| Formula | System | Functional | Remark | +2/+1 CTL referenced to the 4H-SiC VBM [eV] | +2/+1 charge-transition level with respect to the 4H-SiC CBM, positive below it [eV] | (+2/+1) charge transition level above the VBM of amorphous SiO2 [eV] | Energy from the +2/+1 transition level up to the amorphous SiO2 CBM [eV] |
|---|---|---|---|---|---|---|---|
| C on Si's site near the interface of SiO2 on the polar faces of 4H-SiC (model 3) | 0.8 Å into the 4H-SiC from interface 1, the Si face, (0001), of 4H-SiC against SiO2, at a site bonded to 3 C + 1 O | DFT-HSE06 | one site in one model; a metastable level; its rebonding leaves an atom further out short of a bond; this method missed its lab check | 0.31 | 2.82 | 2.83 | 4.64 |